Computed values

[HSE06] baddeleyite (zirconium dioxide), Y–Mg defect pair (YZr–MgZr), charge 0, spin 1/2, about C1 symmetry, nucleus: O with 3 Zr at 2.06 to 2.16 Å, 3.33 Å from the atom with the most spin: net p spin on the atom (in its PAW sphere) = 0.056 electrons
[HSE06] HfZrO4 (HZO) (Pc, #7), H–Y defect pair (H_i–Y_Zr), polar orthorhombic phase, Hf and Zr in alternate (001) planes, charge +1, spin 1/2, about C1 symmetry, nucleus: O with 2 Hf at 2.06 to 2.33 Å, 1 Zr at 2.20 Å and 1 O at 2.34 Å, 2.34 Å from the atom with the most spin (remark: a lower, rearranged state exists): net p spin on the atom (in its PAW sphere) = 0.286 electrons
[HSE06] wurtzite gallium nitride (P63mc, #186), O–Li defect pair (ON–LiGa), charge 0, spin 1/2, about Cs symmetry, nucleus: Li with 2 N at 1.94 Å and 1 O at 2.01 Å, part of the defect, 2.43 Å from the atom with the most spin: net p spin on the atom (in its PAW sphere) = 0.002 electrons
[HSE06] alpha-aluminum oxide, Cr incorporated on the Al sublattice (CrAl), charge -1, spin 2, about C1 symmetry, nucleus: O with 3 Al at 1.81 to 1.93 Å and 1 Cr at 2.17 Å, 2.17 Å from the atom with the most spin: net p spin on the atom (in its PAW sphere) = 0.015 electrons
[HSE06] tetragonal STO, Pd incorporated on the Ti sublattice (PdTi), charge -1, spin 1/2, about C1 symmetry, nucleus: O with 1 Ti at 1.93 Å, 1 Pd at 2.00 Å and 4 Sr at 2.65 to 2.83 Å, 2.0 Å from the atom with the most spin (remark: some of the distortion may be the host's own): net p spin on the atom (in its PAW sphere) = 0.016 electrons
[HSE06] wurtzite aluminum nitride (P63mc, #186), vacancy–S defect pair (VN–SN), charge -1, spin 1/2, about C1 symmetry, nucleus: N with 4 Al at 1.84 to 1.93 Å, 4.37 Å from the atom with the most spin: net p spin on the atom (in its PAW sphere) = 0.019 electrons
[HSE06] zircon-type ZrSiO4, N incorporated on the O sublattice (NO), charge +3, spin 1, about C1 symmetry, nucleus: O with 1 Si at 1.63 Å and 2 Zr at 2.12 to 2.35 Å, 2.7 Å from the atom with the most spin (remark: this charge is never the stable one; a lower, rearranged state exists): net p spin on the atom (in its PAW sphere) = 0.018 electrons
[HSE06] monoclinic gallium(III) oxide, Li–C defect pair (LiGa–CO), charge +1, spin 1/2, on the Ga site with 6 O at a mean 2.00 Å and the O site with 4 Ga at a mean 2.01 Å, about Cs symmetry, nucleus: Li with 3 O at 1.78 to 1.92 Å and 1 C at 2.11 Å, part of the defect, 2.11 Å from the atom with the most spin (remark: this charge is never the stable one): net p spin on the atom (in its PAW sphere) = 0.005 electrons
[HSE06] α-quartz silica, Na–Hf defect pair (Na_i–Hf_Si), charge 0, spin 1/2, about C1 symmetry, nucleus: O with 1 Si at 1.58 Å, 1 Hf at 2.01 Å and 1 Na at 2.12 Å, 2.01 Å from the atom with the most spin (remark: this charge is never the stable one): net p spin on the atom (in its PAW sphere) = 0.008 electrons
[HSE06] B4 zinc oxide, Te incorporated on the O sublattice (TeO), charge +1, spin 1/2, about C1 symmetry, nucleus: O with 4 Zn at 1.95 to 1.99 Å, 3.42 Å from the atom with the most spin: net p spin on the atom (in its PAW sphere) = 0.030 electrons
[HSE06] monoclinic hafnia (P21/c, #14), Y–Sn defect pair (YHf–SnHf), charge +1, spin 1, about C1 symmetry, nucleus: O with 3 Hf at 2.03 to 2.16 Å, 2.76 Å from the atom with the most spin: net p spin on the atom (in its PAW sphere) = 0.050 electrons
[HSE06] rutile SnO2 (P42/mnm), Sb on Sn's site next to Zn on Sn's site, charge 0, spin 1/2, about Cs symmetry, nucleus: O with 2 Sn at 2.13 to 2.16 Å and 1 Zn at 2.27 Å, with the most spin: net p spin on the atom (in its PAW sphere) = 0.725 electrons
[HSE06] rock salt magnesium oxide, vacancy–Ti defect pair (VMg–TiMg), charge +2, spin 1, about C2v symmetry, nucleus: O with 5 Mg at 2.13 to 2.24 Å, with the most spin, mean of 2 alike (remark: HSE06, which gave the structure, may spread the hole too far): net p spin on the atom (in its PAW sphere) = 0.607 electrons
[HSE06] BN (F-43m), O on N's site next to interstitial H, charge +1, spin 1/2, about C3v symmetry, nucleus: N with 4 B at 1.51 to 1.57 Å, 2.05 Å from the atom with the most spin, mean of 3 alike (remark: this charge is never the stable one): net p spin on the atom (in its PAW sphere) = 0.022 electrons
[HSE06] rutile titanium dioxide (P42/mnm, #136), Pd incorporated on the Ti sublattice (PdTi), charge +2, spin 1, about Cs symmetry, nucleus: O with 3 Ti at 1.91 to 2.10 Å, 2.7 Å from the atom with the most spin (remark: a lower, rearranged state exists): net p spin on the atom (in its PAW sphere) = 0.060 electrons
[HSE06] hexagonal La2O3 (P-3m1), Ni on La's site, charge +1, spin 2, about Cs symmetry, nucleus: O with 1 Ni at 1.87 Å and 3 La at 2.52 to 2.62 Å, 1.87 Å from the atom with the most spin (remark: a lower, rearranged state exists): net p spin on the atom (in its PAW sphere) = 0.192 electrons